Ta at the Σ19 symmetric tilt GB with boundary plane (116) and tilt axis [1-10] in bcc Mo, segregant areal density 1.63 nm^-2 by PBEsol (remark: the same calculation in r2SCAN missed its lab check) => minimum segregation energy over all sites, relative to the most stable bulk Mo site (negative if bound) -0.25 eV